Computed values

Q: What does a learned potential, on a structure that it relaxed and DFT didn't give for HfZrC [No. 74] (partner: sapphire(0001))?
A: The work of adhesion to the (0001) sapphire surface by machine-learned force field (MLFF-optimised structure, not DFT-optimised) is 1.38 J/m².

Task: estimate the r2SCAN+rVV10 with HSE06 band edges result for a film of P3̄m1 MgO₂H₂ (0001) on F4̄3m GaAs (111)B.
Answer: VBO (MgO₂H₂ relative to GaAs) -4.49 eV and CBO (MgO₂H₂ relative to GaAs) 0.752 eV